Computed values

At the r²SCAN level, olivine-type NaYGeO$_4$(101) (top layer half a layer of Na, then 3 O) shows a shift of the outer Na atoms toward the vacuum, relative to the slab midplane of -0.30 angstrom.
At the r²SCAN+rVV10 level, C$_5$H$_5$CoN$_5$O$_3$(001) [P$\bar{1}$] (top layer H, then HO) shows a shift of the outer H atoms toward the vacuum, relative to the slab midplane of -0.17 angstrom.
According to r²SCAN+rVV10, the (010) surface of Ag2SnTeS2 [Imm2] (ending in Ag over S) has a shift of the outer Ag atoms toward the vacuum, relative to the slab midplane of -0.59 angstrom.
At the r²SCAN level, the (101) surface of terbium bismuth oxide (Tb$_2$BiO$_2$) [I4/mmm] (top layer half a layer of Bi, then O) shows a shift of the outer Bi atoms toward the vacuum, relative to the slab midplane of -0.59 angstrom.
At the r²SCAN level, wurtz-stannite Cu$_2$MnSiS$_4$(120) (top layer CuS, then MnS and S) shows a shift of the outer Cu atoms toward the vacuum, relative to the slab midplane of -0.54 angstrom and a shift of the outer S atoms toward the vacuum, relative to the slab midplane of 0.02 angstrom.
At the r²SCAN level, SrZnAsF(102) [P4/nmm] (top layer ZnF, then As) shows a shift of the outer Zn atoms toward the vacuum, relative to the slab midplane of -0.30 angstrom and a shift of the outer F atoms toward the vacuum, relative to the slab midplane of -0.03 angstrom.
According to r²SCAN, the (11-22) surface of NiAs-type FeSb [P63/mmc] (ending in half a plane of Fe over Sb, Fe and Sb) has a shift of the outer Fe atoms toward the vacuum, relative to the slab midplane of -2.21 angstrom.
According to r²SCAN+rVV10, BaP$_4$Te$_2$(001) [Pnma] (top layer P, then P and BaTe) has a shift of the outer P atoms toward the vacuum, relative to the slab midplane of 0.06 angstrom.
At the r²SCAN level, the (10$\bar{1}$0) surface of zirconium tin nitride (Zr$_5$Sn$_3$N) [P6$_3$/mcm] (top layer Sn, then Zr) shows a shift of the outer Sn atoms toward the vacuum, relative to the slab midplane of 0.04 angstrom.
At the r²SCAN level, BaAl$_2$O(BO$_3$)$_2$(0001) [R32] (top layer half a layer of Ba, then O$_3$B) shows a shift of the outer Ba atoms toward the vacuum, relative to the slab midplane of -0.71 angstrom.
At the r²SCAN+rVV10 level, Hg$_3$Te$_2$Se(130) [Imm2] (top layer half a layer of Hg, then Te$_2$Se) shows a shift of the outer Hg atoms toward the vacuum, relative to the slab midplane of -1.39 angstrom.
According to r²SCAN, the (0001) surface of hafnium niobium carbide (Hf$_3$NbC$_4$) [R$\bar{3}$m] (top layer half a layer of Nb, then C) has a shift of the outer Nb atoms toward the vacuum, relative to the slab midplane of -0.29 angstrom.
According to r²SCAN, the (100) surface of Ta3As [C2/c] (ending in Ta over Ta and Ta) has a shift of the outer Ta atoms toward the vacuum, relative to the slab midplane of -0.38 angstrom.
According to r²SCAN, the (20$\bar{1}$) surface of rhodium iridium boride (RhIr$_5$B$_4$) [C2/m] (top layer half a layer of Rh, then IrB) has a shift of the outer Rh atoms toward the vacuum, relative to the slab midplane of -0.30 angstrom.
At the r²SCAN level, a (103) slab of Ge$_2$Pd$_2$Sm [I4/mmm] (outermost layer Pd, subsurface Ge) shows a shift of the outer Pd atoms toward the vacuum, relative to the slab midplane of -0.39 angstrom.
At the r²SCAN level, intermetallic Y$_2$Co$_2$In(010) [Cmmm] (top layer half a layer of In, then Y) shows a shift of the outer In atoms toward the vacuum, relative to the slab midplane of -0.17 angstrom.
According to r²SCAN+rVV10, the (10$\bar{1}$0) surface of calcium silver antimonide (CaAgSb) [P6$_3$mc] (top layer AgSb, then 2 Ca) has a shift of the outer Ag atoms toward the vacuum, relative to the slab midplane of -0.15 angstrom and a shift of the outer Sb atoms toward the vacuum, relative to the slab midplane of 0.05 angstrom.
According to r²SCAN, LaOS(110) [Cmce] (top layer La, then S) has a shift of the outer La atoms toward the vacuum, relative to the slab midplane of -0.29 angstrom.
According to r²SCAN, the (13$\bar{3}$) surface of sodium tin oxide (Na$_2$SnO$_3$) [C2/c] (top layer O, then Na$_2$SnO) has a shift of the outer O atoms toward the vacuum, relative to the slab midplane of 0.02 angstrom.
According to r²SCAN, the (10$\bar{1}$0) surface of lead tantalum sulfide (PbTaS$_2$) [P6$_3$/mmc] (top layer Ta, then Pb$_2$S$_4$) has a shift of the outer Ta atoms toward the vacuum, relative to the slab midplane of -0.31 angstrom.
According to r²SCAN+rVV10, the (001) surface of Ag2HgSnTe2Se2 [C2] (ending in half a plane of Hg over Te) has a shift of the outer Hg atoms toward the vacuum, relative to the slab midplane of -1.34 angstrom.
At the r²SCAN+rVV10 level, the (010) surface of Sb2Se3 [P21/c] (ending in Se over Se and 2 Sb) shows a shift of the outer Se atoms toward the vacuum, relative to the slab midplane of -0.03 angstrom.
At the r²SCAN level, gamma-TeO$_2$(001) (top layer O, then Te) shows a shift of the outer O atoms toward the vacuum, relative to the slab midplane of -0.93 angstrom.
At the r²SCAN+rVV10 level, the (100) surface of thallium gallium telluride (TlGaTe$_2$) [I4/mcm] (top layer Te, then TlGa) shows a shift of the outer Te atoms toward the vacuum, relative to the slab midplane of 0.01 angstrom.